1. amorphous In2O3, O atom (neighbours In at 2.09 Å (which has 5 O), In at 2.09 Å (6 O), In at 2.11 Å (5 O)), undefected host, quenched structure no. 1, broadening width 1 eV, energies corrected to reproduce the experimental peak in ZnO: LAK with a full core hole on r2SCAN geometries (remark: not checked against measurements; a learned potential made the glass) cross section at the 1st of 2 maxima in the O K-edge NEXAFS spectrum 0.83 Mb, maximum cross-section σ_max of O K-edge absorption peak 2 of 2 0.86 Mb